DFT results

r²SCAN+U predicts that La4 Ni1 O8 (space group Cmmm, orthorhombic) has a ρ of 6.87 g cm⁻³.